First-principles data

rSCAN predicts that RbSrFe4As4 (#12) (remark: doubtful: it includes the strain energy of another functional's geometry) has an E_f of -0.31 eV per atom. DFT-PBEsol gives La2FeAlO6 (#123) (at 8 GPa) a N(E) within ~0.2 eV of EF of 0.244 states/eV per atom and an electron spin polarization in an energy window around EF of -57.54 %. DFT-PBE predicts that AlTaO4 (#115) (at 4 GPa) (remark: doubtful) has a hole effective mass mh* harmonically averaged over directions of 1.024 m₀. DFT-PBE predicts that ordered PbS0.5Se0.5 (#160) has a hole effective mass mh* harmonically averaged over directions of 0.625 m₀.